Formula	Space group	Case	Theory	Result
SrCoO3	P6_3/mmc	-	r2SCAN+U	electrons per atom (filled shells, Co 3d) 6.9; band centre from the valence band top (filled shells, Co 3d) -3.77 eV; electrons per atom (filled shells, O 2p) 5.0; band centre from the valence band top (filled shells, O 2p) -2.70 eV
Ba2Pt4BiSb3	P-4m2	-	r2SCAN+rVV10	permittivity at 633 nm (ε1) -3.4; permittivity at 633 nm (ε2) 13
C5H7N3O2S	P2_1/c	-	r2SCAN+rVV10 shifted to the HSE06 gap	onset of direct absorption at 1 per μm 4.77 eV; calculated onset above band gap 0.12 eV; onset of direct absorption at 10 per μm 4.99 eV; direct absorption at 589 nm 0.00 per μm; efficiency of an ideal solar cell 0.5 μm thick by direct absorption 0.0 %
Sr2PtCu3As4	P-4m2	-	DFT (r2SCAN)	field gradient Vzz (Sr) 0.88 ×10²¹ V/m²; field gradient's asymmetry (Sr) 0.06; quadrupole coupling size (Sr) 6.50 MHz; highest NQR line (Sr) 1.08 MHz
Rb4SrCl6	R-3c	-	r2SCAN+rVV10 shifted to the HSE06 gap	refractive index at long wavelengths 1.58; electronic permittivity 2.51; refractive index at 589 nm 1.60; birefringence at long wavelengths 0.007; birefringence at 589 nm 0.007; Abbe number 50
Pd6Ag5Ga	Immm	-	DFT (r2SCAN)	formation energy -0.21 eV per atom
C19H18O3	P-1	-	r2SCAN+rVV10	electrons per atom (filled shells, C 2p) 2.8; band centre from the valence band top (filled shells, C 2p) -5.05 eV; electrons per atom (filled shells, H 1s) 0.7; band centre from the valence band top (filled shells, H 1s) -5.70 eV; electrons per atom (filled shells, O 2p) 4.3; band centre from the valence band top (filled shells, O 2p) -4.43 eV
Ba2ScPuO6	Fm-3m	-	DFT (r2SCAN)	effective density of valence states at 300 K 3.6e+20 per cm³; distance to the next valence band of its spin 0.03 eV; distance to the valence top of the other spin 1.26 eV
adamantane (C10H16)	P-42_1c	-	r2SCAN+rVV10	mean Bader charge (C) 0.02 e; mean Bader charge (H) -0.01 e
Ba4PtSeBr2	P2/m	-	hybrid DFT (HSE06)	sizes of the largest moments within atomic spheres (Ba) 0.11 μB
ScAgSi	Pnma	-	DFT (r2SCAN)	permittivity at 633 nm (ε1) 3.3; permittivity at 633 nm (ε2) 27
Ba2BiSnS5	Cmc2_1	Sn-119 Mossbauer data	r2SCAN+rVV10	isomer shift against CaSnO3 or SnO2 (Sn) 2.32 mm/s; quadrupole splitting (Sn) 1.09 mm/s; field gradient Vzz (Sn) 11.4 ×10²¹ V/m²; field gradient's asymmetry (Sn) 0.98
C8H10ClNO3	P-1	-	r2SCAN+rVV10	mean Bader charge (C) 0.33 e; mean Bader charge (H) 0.32 e; mean Bader charge (O) -1.23 e; mean Bader charge (N) -1.37 e; mean Bader charge (Cl) -0.76 e
Ca2AgGe2	P4/mbm	-	DFT (r2SCAN)	reflectance (450 nm) 40 %; reflectance (550 nm) 43 %; reflectance (633 nm) 51 %; reflectance (650 nm) 50 %
Ba4Ir3O10	Cmce	-	DFT (r2SCAN)	electrons per atom (filled shells, Ba 5p) 5.9; band centre from the Fermi level (filled shells, Ba 5p) -12.29 eV; electrons per atom (filled shells, Ir 5d) 6.7; band centre from the Fermi level (filled shells, Ir 5d) -4.02 eV; electrons per atom (filled shells, O 2p) 5.0; band centre from the Fermi level (filled shells, O 2p) -3.98 eV
AgMgI3	P-31m	-	r2SCAN+rVV10	volume 33.6 Å³ per atom